Calculated properties

## Cs<sub>2</sub>KHfOF<sub>5</sub> in I4mm
DFT-r2SCAN results
conduction-band effective mass: 0.48 mₑ

## C₁₂H₁₆Cl₂AuN₄O₂ in P1̄
optB88-vdW results
computed E<sub>g</sub>: 0.0 eV

## Ti<sub>5</sub>Ta<sub>4</sub>Cu in P4/mmm
DFT-PBEsol results
electronic DOS in a window of about ±0.2 eV centered on the Fermi energy: 1.676 states/eV per atom

## CuIn<sub>5</sub>S<sub>4</sub>Se<sub>4</sub> in P-42m
DFT-r2SCAN results
remark: without LO-TO splitting
highest Γ-point phonon frequency: 350 cm^-1

## C14H14N4O6 in P-1, at 3 GPa
TASK results
computed E<sub>g</sub>^dir: 2.520 eV

## GeClBr in C2/m, under 6 GPa pressure
rev-vdW-DF2 results
V/N: 23 Å³ per atom

## LiCu<sub>2</sub>F<sub>6</sub> in P321
DFT-PBEsol results
remark: doubtful
V/N: 10 Å³ per atom

## sodium tantalum iodide (NaTaI₆) in C2/m, +2% equibiaxial strain in (010)
HSE06+D3 results
lattice parameter a: 7.735 Å
cell parameter along the b axis: 12.33 Å
unit cell dimension c: 7.476 Å
ρ: 4.769 g/cm3
average distance from each atom to its closest neighbor: 2.794 Å
shortest Na–neighbor distance in the first coordination shell: 3.161 Å

## In<sub>5</sub>BAs<sub>6</sub> in Pm, +2% (001) biaxial strain
DFT-PBEsol results
elastic strain energy: 6.762 meV atom⁻¹
direction-averaged in-plane stress σ<sub>ip</sub> (positive for tension): 2.255 GPa

## A-type cerous oxide, ε<sub>biax</sub> = -4.5% in the (11-20) plane, all other strains zero
DFT-r2SCAN results
electronic DOS in a window of about ±0.2 eV centered on the Fermi energy: 1.136 states/eV per atom
spin polarization near the Fermi level: 99.25 %
largest atomic spin magnetic moment: 0.912 μB

## In4GeS3 in I4/mmm, at 1 GPa
DFT-HSE06 results
electronic DOS in a window of about ±0.2 eV centered on the Fermi energy: 0.222 states/eV per atom

## BaS<sub>6</sub> in C2/c
DFT-r2SCAN results
conduction-band effective mass: 1.03 mₑ

## Zr<sub>2</sub>Pt<sub>2</sub>GaBi in I-42d, ε<sub>biax</sub> = +2% in the (110) plane, all other strains zero
DFT-r2SCAN results
orientationally averaged effective hole mass (harmonic average): 0.410 mₑ
elastic strain energy: 15.73 meV atom⁻¹
direction-averaged in-plane stress σ<sub>ip</sub> (positive for tension): 5.601 GPa

## Ti3Rh2Cu2Al in Pmm2, +2.4% biaxial strain in the (001) plane, other dimensions held
DFT-r2SCAN results
average distance from each atom to its closest neighbor: 2.524 Å
shortest Ti–neighbor distance in the first coordination shell: 2.487 Å
d<sub>max</sub> from Ti to its first coordination shell: 3.170 Å

## La<sub>6</sub>GeTe<sub>3</sub>S<sub>2</sub> in C2/m, [010] axis strained by +2.4%, remaining dimensions unchanged
DFT (LDA) results
electronic DOS in a window of about ±0.4 eV centered on the Fermi energy: 0.441 states/eV per atom

## Ba<sub>2</sub>NiAg<sub>3</sub>Si<sub>2</sub> in P3m1
MACE-MPA-0 (machine-learned potential) results
formation enthalpy: -0.2 eV/atom

## MgCd2Zn3Te6 in Pmm2
DFT (LDA) results
conduction-band effective mass: 0.08 mₑ

## Fe<sub>4</sub>CoPd<sub>3</sub> in P4/mmm
DFT-HSE06 results
remark: doubtful: it includes the strain energy of another functional's geometry
formation enthalpy: -0.3 eV/atom

## LaWO<sub>4</sub> in Cmmm
DFT-PBEsol results
formation enthalpy: -2.6 eV/atom

## Be<sub>2</sub>Cd<sub>3</sub>Se<sub>3</sub>Te<sub>2</sub> in R3m
PET-OMat-S (machine-learned potential) results
remark: without LO-TO splitting
highest Γ-point phonon frequency: 525 cm^-1

## TaPdNi<sub>2</sub> in P4/mmm
DFT-r2SCAN results
V/N: 13 Å³ per atom

## ZrTiTe<sub>6</sub> in P-1
r2SCAN+D3(BJ) results
formation enthalpy: -0.7 eV/atom

## BaZrIrAl in F-43m
DFT-PBEsol results
remark: without LO-TO splitting
highest Γ-point phonon frequency: 234 cm^-1

## 4Hc-tantalum(IV) selenide, +6.75% shear deformation between [11-20] and [0001]
optB88-vdW results
electronic DOS in a window of about ±0.4 eV centered on the Fermi energy: 0.692 states/eV per atom

## Ba<sub>2</sub>Al<sub>7</sub>Sn in P-4m2
DFT-PBEsol results
computed E<sub>g</sub>: 0.0 eV

## AgCd<sub>2</sub>AlSe<sub>4</sub> in P1, P1 ordered phase, 50% dissimilar pairs
DFT-HSE06 results
formation enthalpy: -0.7 eV/atom

## Zr<sub>3</sub>PdNiCuAl<sub>3</sub> in P-6, +0.75% (11-20) biaxial strain
MACE-MPA-0 (machine-learned potential) results
elastic strain energy: 0.960 meV atom⁻¹
direction-averaged in-plane stress σ<sub>ip</sub> (positive for tension): 1.202 GPa

## Cd<sub>7</sub>ZnSeTe<sub>7</sub> in R3m, +2% (0001) biaxial strain
DFT-r2SCAN results
strain component in the direction normal to (0001): -1.544 %

## FeRh<sub>2</sub>In in Pm-3m
SOGGA results
electronic DOS in a window of about ±0.4 eV centered on the Fermi energy: 0.744 states/eV per atom
spin polarization near the Fermi level: -60.78 %
largest atomic spin magnetic moment: 3.209 μB
spin-orbit-induced magnetic anisotropy energy (positive for an easy axis): 0.000 meV atom⁻¹
MAE per unit volume (positive for easy-axis anisotropy): 0.000 MJ/m³
orbital part of the moment on the most strongly magnetic element: 0.069 μB

## Cd<sub>3</sub>AlGa<sub>2</sub>Bi<sub>3</sub>Te<sub>3</sub> in Cm, Cm ordered phase, 56% dissimilar pairs
DFT-r2SCAN results
V/N: 34 Å³ per atom

## GaBAs<sub>2</sub> in R3m
DFT-r2SCAN results
V/N: 18 Å³ per atom

## Pd2Au5AgHg in P-1, P-1 order with 100% unlike pairs
PET-MAD-S 1.6 (machine-learned potential) results
S-wave velocity of the polycrystalline material: 1.259 km s⁻¹
Debye temperature from elastic wave velocities: 163.6 K